- Zr6InAl (P4/mmm): r²SCAN ε′(633 nm) 0.67, imaginary part of the dielectric function at 633 nm 21
- TiAl2Ge (I4/mmm): r²SCAN ε′(633 nm) 8.8, imaginary part of the dielectric function at 633 nm 37
- Ni$_2$AuSn$_2$Sb$_2$ (R$\bar{3}$m, no. 166): r²SCAN ε′(633 nm) -6.6, imaginary part of the dielectric function at 633 nm 29
- Cu2DyGe2 (I4/mmm, no. 139): r²SCAN ε′(633 nm) -1.6, imaginary part of the dielectric function at 633 nm 16